Simulation summary

Compound & Space group & Case & Theory & Remark & Result \\
\hline
Au$_3$Pt & #12 & +2.4% (001) biaxial strain & DFT-r2SCAN & doubtful: the average over energy may be far from the value at the Fermi level itself, and can even change the other way & electronic DOS in a window of about ±0.2 eV centered on the Fermi energy 0.339 states/eV per atom \\
TaNb2Mo5 & I4/mmm & - & r²SCAN+SOC & - & electronic DOS in a window of about ±0.2 eV centered on the Fermi energy 0.512 states/eV per atom \\
Ag$_2$AuTi & #139 & same cell size and shape as ScAuAg$_2$ & DFT (LDA) & - & electronic DOS in a window of about ±0.2 eV centered on the Fermi energy 0.980 states/eV per atom; average Fermi velocity 2.384 10⁵ m/s; spin polarisation near the Fermi level 25.40 %; maximum atom-resolved spin moment 0.556 Bohr magnetons \\
Mo4ZnSiC2 & P-6m2 & - & DFT-r2SCAN & doubtful: the average over energy may be far from the value at the Fermi level itself, and can even change the other way & electronic DOS in a window of about ±0.2 eV centered on the Fermi energy 0.454 states/eV per atom \\
L10 FePt & P4/mmm & at 6 GPa & GW (G0W0@PBEsol) & - & electronic DOS in a window of about ±0.2 eV centered on the Fermi energy 0.676 states/eV per atom; spin polarisation near the Fermi level -49.59 % \\
AlPt$_2$Sc$_3$ & #71 & -3% (001) biaxial strain & r²SCAN+SOC & - & electronic DOS in a window of about ±0.2 eV centered on the Fermi energy 0.539 states/eV per atom; strain energy per atom 18.81 meV/atom; average in-plane stress (tensile positive) -5.625 GPa \\
perovskite AlTi$_3$C & - & [110] axis strained uniaxially by +1.5% & r²SCAN-L & - & electronic DOS in a window of about ±0.2 eV centered on the Fermi energy 0.617 states/eV per atom; strain energy per atom 2.218 meV/atom; longitudinal stress in uniaxial tension (+) or compression (−) 3.475 GPa \\
Ga$_2$Rh & #140 & - & DFT-PBEsol & doubtful & electronic DOS in a window of about ±0.2 eV centered on the Fermi energy 0.477 states/eV per atom \\
Ni$_4$N & #221 & -2.4% (001) biaxial strain & DFT-HSE06 & doubtful: the cells may be in different spin or electronic states, so their differences needn't come from the stated change & electronic DOS in a window of about ±0.2 eV centered on the Fermi energy 0.267 states/eV per atom; spin polarisation near the Fermi level -20.53 %; maximum atom-resolved spin moment 1.033 Bohr magnetons; strain energy per atom -85.18 meV/atom; average in-plane stress (tensile positive) -14.18 GPa \\
ZrTaTi$_{2}$Ge$_{2}$ & P4mm & - & WC & - & electronic DOS in a window of about ±0.2 eV centered on the Fermi energy 0.721 states/eV per atom \\
Ga$_2$Cu$_2$ZrSc & #187 & same cell size and shape as YZrCu$_2$Ga$_2$ & DFT-HSE06 & - & electronic DOS in a window of about ±0.2 eV centered on the Fermi energy 0.564 states/eV per atom \\
GaLiNiSr & #160 & - & rSCAN & - & electronic DOS in a window of about ±0.2 eV centered on the Fermi energy 0.630 states/eV per atom; average Fermi velocity 4.228 10⁵ m/s \\
TiTe$_3$ & #11 & under 8 GPa pressure & rVV10 & - & electronic DOS in a window of about ±0.2 eV centered on the Fermi energy 0.412 states/eV per atom \\
Hf3MoRu2 & P4/mmm & - & TM & doubtful & electronic DOS in a window of about ±0.2 eV centered on the Fermi energy 0.645 states/eV per atom \\
Pt$_3$Ru & #123 & - & DFT-PBEsol & - & electronic DOS in a window of about ±0.2 eV centered on the Fermi energy 1.355 states/eV per atom; isotropic shear modulus μ (Hill approximation) 119.6 GPa; VRH Young's modulus 316.9 GPa; elastic constant C$_{11}$ 469.4 GPa; elastic constant C$_{12}$ 196.1 GPa; elastic constant C$_{13}$ 240.5 GPa \\
V5Ni & Cmmm & at 6 GPa & DFT (LDA) & - & electronic DOS in a window of about ±0.2 eV centered on the Fermi energy 1.132 states/eV per atom \\